Simulation summary

At the PW91 level, the (100) AlIn₆ surface in #12 (5.8-Å-thick slab) (remark: doubtful: it includes the strain energy of another functional's geometry) shows a γ_surf of 0.3 J/m^2.
At the PET-OMat-S (machine-learned potential) level, the (010) surface of FeCoB in Ima2 (7.5 Å film) shows a γ_surf of 3.2 J/m^2.